DFT (PBEsol) run on YNiGe (P63/mmc) finished: bulk modulus K = 107 GPa
PET-MAD-S 1.6 (machine-learned potential) run on Zn2MgAl2 (I4/mmm) finished: ΔE_f = 0.0 eV per atom